First-principles data

We ran hybrid DFT (HSE06) on V_O + F near the interface of a-Al$_2$O$_3$ on a-SiO$_2$ (0.5 Å into the a-Al$_2$O$_3$ from interface 2) (remark: one site in one model; includes a wider rearrangement of the stack; a lower structure may be missing; not checked against measurements) and found that its F binding energy relative to interstitial F 5.1 Å into a-Al$_2$O$_3$, positive if bound, E$_F$ at the VBM of a-Al$_2$O$_3$ is 1.96 eV and its F binding energy relative to interstitial F 5.1 Å into a-Al$_2$O$_3$, positive if bound, E$_F$ at midgap of a-Al$_2$O$_3$ is 1.96 eV. When a V_O–F complex near the Ge(001)/Al$_2$O$_3$ interface (a-Al$_2$O$_3$, 0.4 Å from interface 1 = upper Ge(001) surface in contact with Al$_2$O$_3$) is calculated with hybrid DFT (HSE06) (remark: one site in one model; includes a wider rearrangement of the stack; not checked against measurements), the fluorine binding energy relative to the interstitial 5.1 Å inside amorphous Al$_2$O$_3$, with the Fermi level at the germanium valence band maximum (positive if bound) is 1.42 eV and the E$_b$,F (positive if bound) w.r.t. interstitial F 5.1 Å into amorphous Al$_2$O$_3$ at mid-gap E$_F$ of Ge is 0.76 eV.